First-principles data

formula & space group & case & method & remark & result \\
\hline
Ru adatom on Rh(100) & - & - & transition-state theory on PBEsol with r2SCAN+rVV10's prefactor & the same calculation in r2SCAN+rVV10 missed its lab check on barriers; functionals disagree on its spin; the prefactor is assumed, and may be tenfold off & rate per path of exchange with a surface atom (25 °C) 9.6e-07 s⁻¹; rate per path of exchange with a surface atom (100 °C) 0.0049 s⁻¹; rate per path of exchange with a surface atom (250 °C) 82 s⁻¹; rate per path of exchange with a surface atom (400 °C) 18000 s⁻¹ \\
removal of one fluorine atom from an isolated CF₂Br molecule to leave CFBr & - & - & r2SCAN-D4//ωB97X-D3(BJ) & not checked against measurements & bond dissociation energy at 0 K 4.27 eV \\
near-interfacial V_O in an amorphous Al₂O₃/InGa₃Zn₂O₈ bilayer, both layers amorphous & - & 0.4 Å into the amorphous Al2O3 from interface 2, total charge +2, reaction: H in the O vacancy + H on a nearby anion → the vacancy + H2 & HSE & one path at one site in one model; the H2 is bound to the site; an end point may not be fully relaxed; more than one step, with one saddle converged; the path dips below its start; the reactants have a lower arrangement; not checked against measurements & forward barrier 0.58 eV \\
oxygen vacancy with incorporated chlorine near the interface between amorphous SiO₂ and the amorphous InGaZnO₄ beneath it & - & at a depth of 0.8 Å in amorphous InGaZnO₄ from interface 1 & HSE & one site in one model; shallow levels aren't counted & stable charge with the Fermi level at the VBM of amorphous InGaZnO4 3 e; stable charge with the Fermi level at the CBM of amorphous InGaZnO4 1 e \\
gaseous AuMe3 & - & name: trimethylgold & ωB97X-D3(BJ) & - & zero-point energy 2.950 eV \\
a-In-Zn-O (In:Zn = 2:1) containing an H_i defect & - & sample #1, 168 atoms & HISS + transition-state theory with r2SCAN prefactors & a learned potential made the glass; the activation energy is too high, to judge by measurements & log10 of the defect's diffusivity in cm²/s (charge +1, at 100 °C) -19.9; log10 of the defect's diffusivity in cm²/s (charge +1, at 200 °C) -15.7; log10 of the defect's diffusivity in cm²/s (charge +1, at 300 °C) -13.0; log10 of the defect's diffusivity in cm²/s (charge +1, at 400 °C) -11.1 \\
alpha-Si₃N₄ & #159 & interstitial titanium atom & DD-RSH-CAM & a lower state may be missing; this method missed its lab check on levels & zero phonon line (hole capture at charge +1) 4.61 eV; relaxation energy (hole capture at charge +1) 0.64 eV; mean phonon energy (hole capture at charge +1) 89 meV; lower bound on the Huang Rhys factor (hole capture at charge +1) 7.2; classical barrier to nonradiative capture (hole capture at charge +1) 6.17 eV; emission peak if radiative (hole capture at charge +1) 3.97 eV \\
reaction Mo((CH3)3CN)* → Mo(CH3C(CH2)(CH3)N)* + H* on Mo(111) & - & - & harmonic transition-state theory on rev-vdW-DF2 & this method missed its lab check on barriers & log10 of the forward rate constant in s⁻¹ (200 °C) 5.7; log10 of the forward rate constant in s⁻¹ (300 °C) 6.9; log10 of the forward rate constant in s⁻¹ (400 °C) 7.8; log10 of the backward rate constant in s⁻¹ (300 °C, per site at unit coverages) 5.1 \\
lithium interstitial embedded in the layer of an unsupported 2H-MoTe₂ monolayer & - & - & dielectric-dependent range-separated hybrid r2SCAN & the same atoms are lower as another defect; such values missed their lab check & transition level above valence band (+1/0) 0.11 eV; transition level below conduction band (+1/0) 1.79 eV; transition level relative to the vacuum level (+1/0) -5.29 eV; transition level above valence band (0/-1) 1.46 eV; transition level below conduction band (0/-1) 0.44 eV; transition level relative to the vacuum level (0/-1) -3.94 eV \\
alpha-Al₂O₃ & - & carbon substituting for oxygen, defect charge +4, off-center C resembling an interstitial next to a vacancy, scattering by free carriers excluded, 1e20 defects per cm³ & PBEsol (partly with r2SCAN force constants) + T-matrix and Boltzmann transport & the same calculation in r2SCAN missed its lab check on dopants that give free carriers & mean phonon-defect scattering rate from the mass change alone (2 THz) 0.0017 ns⁻¹; mean phonon-defect scattering rate from the mass change alone (3 THz) 0.0083 ns⁻¹; mean phonon-defect scattering rate from the mass change alone (4 THz) 0.026 ns⁻¹; mean phonon-defect scattering rate from the mass change alone (6 THz) 0.14 ns⁻¹; mean phonon-defect scattering rate from the mass change alone (8 THz) 0.30 ns⁻¹; mean phonon-defect scattering rate from the mass change alone (12 THz) 6.7 ns⁻¹ \\
Langmuir–Hinshelwood step acac(a) + NH₃(a) → Hacac(a) + NH₂(a) over Cu(111) & - & Hacac: acetylacetone (enol), acac: acetylacetonate & RPBE//rev-vdW-DF2 & not checked against measurements & reaction energy (each species adsorbed separately) 0.28 eV \\
reaction cyclo[CH2CH2CH2CH2CH2]* → cyclo[CH2CH2CH2CH2CH]* + H* on Al-terminated γ-TiAl(110) & - & - & optB88-vdW//rev-vdW-DF2 & not checked against measurements & reaction energy (each species adsorbed separately) 0.18 eV \\
wurtzite Al0.67Sc0.33N with Lu on 12.5% of the cation sites & - & stress-free, one quasi-random Al26Sc16Lu6N48 cell, single domain & r2SCAN+rVV10 & this method missed its lab check & piezoelectric constant d33 39.7 pm/V; piezoelectric constant d31 -14.3 pm/V; piezoelectric constant d15 -1.9 pm/V; piezoelectric constant d33,f of a clamped film (along c) 17.33 pm/V \\
gas-phase dissociative electron attachment e⁻ + GePhCl3 → GePhCl2⁻ + Cl & - & - & PBE0-D3(BJ)//ωB97X-D3(BJ) & not checked against measurements & thermochemical threshold energy at 0 K 0.99 eV \\
polar orthorhombic ZrO₂ with Ge substituting for 6.25% of the cations & - & (111) thin film, in-plane biaxial strain +2%, one Zr₃₀Ge₂O₆₄ quasirandom supercell, homogeneous ferroelectric switching with the path passing through the tetragonal polymorph & DFT-LDA & the same calculation in r2SCAN+rVV10 missed its lab check; the polar phase is strongly distorted; the tetragonal structure is distorted; real films switch at far lower fields & intrinsic coercive field from the path's steepest slope (forward) 10.1 MV/cm; intrinsic coercive field from the path's steepest slope (backward) 7.4 MV/cm \\
wurtzite Ga0.75Sc0.25N with compensating vacancies on 2.08% of the cation sites and compensating vacancies on 2.08% of the N sites & - & stress-free, one quasi-random Ga35Sc12N47 cell, single domain & r²SCAN & not checked against measurements & elastic constant C11 270 GPa; elastic constant C12 125 GPa; elastic constant C13 101 GPa; elastic constant C33 253 GPa; elastic constant C44 73 GPa \\